[rev-vdW-DF2] RuCl(CO)/RuSi(110) (CsCl-type, Ru/Si-terminated): d_min(Ru–Si), adsorbate Ru to surface Si = 2.31 angstrom, minimum Ru-Ru bond length between adsorbate and surface = 2.83 angstrom, d_min(Cl–Ru), adsorbate Cl to surface Ru = 2.51 angstrom, Ru–C bond length in the adsorbate = 1.87 angstrom, C–O bond length in the adsorbate = 1.17 angstrom, Ru–Cl bond length in the adsorbate = 2.34 angstrom